At the r2SCAN+rVV10 level, orthorhombic Ca4As3 in Pbam, no. 55 shows a G of 31 GPa and a modulus of elasticity of 75 GPa. According to r2SCAN, monoclinic Cu3Te2 in P21/m, no. 11 has a G of 15 GPa and a modulus of elasticity of 41 GPa. According to r2SCAN+D4, rhombohedral Pt2Te3 in R-3m, no. 166 has a G of 35 GPa and a modulus of elasticity of 89 GPa. According to r2SCAN, rhombohedral ZrHf3O in R3, no. 146 has a G of 79 GPa and a modulus of elasticity of 201 GPa. At the r2SCAN+rVV10 level, trigonal TiYSbO6 in P312, no. 149 shows a G of 76 GPa and a modulus of elasticity of 198 GPa. According to r2SCAN, orthorhombic Hg3Pd5 in Cmmm, no. 65 has a G of 35 GPa and a modulus of elasticity of 97 GPa. At the r2SCAN+U level, Ba2CrMoO6 in I4/mmm shows a G of 102 GPa and a modulus of elasticity of 255 GPa. According to r2SCAN+D4, monoclinic arsenic monoselenide in P21/c, no. 14 has a G of 8 GPa and a modulus of elasticity of 19 GPa. When As4Se4 (amorphous) is measured, the Young's modulus is 12.96 GPa. At the r2SCAN level, rhombohedral AlIn3Ag3 in R-3, no. 148 shows a G of 22 GPa and a modulus of elasticity of 60 GPa. At the r2SCAN level, orthorhombic MoBa2N3 in Cmce, no. 64 shows a G of 33 GPa and a modulus of elasticity of 86 GPa. At the r2SCAN+rVV10 level, MgSc2S4 in Fd-3m shows a G of 29 GPa and a modulus of elasticity of 76 GPa. According to r2SCAN, famatinite-type In0.25Ga0.75P in I-42m, no. 121 has a G of 50 GPa and a modulus of elasticity of 125 GPa.